Computed values

When surface-bound atomic silicon on iridium (111) (Si at its most stable site, 1.7 atoms/nm²) is calculated with BEEF-vdW on rescaled rev-vdW-DF2 geometries (remark: the same calculation in rev-vdW-DF2 missed its lab check on pure metals), the adsorption energy (Si taken from solid Si, negative if exothermic) is -1.22 eV.

We ran r2SCAN+rVV10 on one H2O molecule in amorphous SiOCN network in which 11% of the atoms are hydrogen (simulation cell Si<sub>40</sub>O<sub>40</sub>N<sub>18</sub>C<sub>10</sub>H<sub>14</sub>) (at one cell's bottleneck, in a ring of 9 Si, 2 C, 2 N and 5 O atoms, centred 2.24 Å from the nearest atom of the undisturbed glass, closest contact O to H 2.26 Å, at the transition state) (remark: the glass is a bond-switching model; for the intact gas, which may also react with the glass) and found that its 7th highest harmonic frequency of the guest (host atoms fixed) is 270 cm^-1 and its 8th highest harmonic frequency of the guest (host atoms fixed) is 140 cm^-1.

When the gas-phase EI fragmentation C<sub>2</sub>F<sub>5</sub>Br + e⁻ → [CF<sub>2</sub>BrCF<sub>2</sub>]⁺ + F + 2e⁻ (parent molecule: bromopentafluoroethane) is calculated with PBE0-D3(BJ)//ωB97X-D3(BJ), the thermochemical onset at 0 K is 13.84 eV.

When the reaction Hf(NMe2)4 → HfC8H24N4(H)* (in which the surface's O-H bond parts, with what it took from the surface in brackets; Hf(NMe2)4 = tetrakis(dimethylamido)hafnium) at a full inhibitor layer of aniline (bound by aniline + OH* → C6H6N* + H2O; 4.2 per nm²) on amorphous HfO2 with 6.7 OH per nm² (1.19 nm² cell) is calculated with r2SCAN+rVV10 (remark: not checked against measurements; a product has no bond to the surface, and might desorb; one patch of a glass that a learned potential made), the adsorbed-product state energy with respect to the isolated reactants is -0.56 eV.